Computed values

With DFT (r2SCAN), we obtain for YRu4Sn6 (space group I-42m) a phonon-limited resistivity at 300 K of 270 μΩ cm.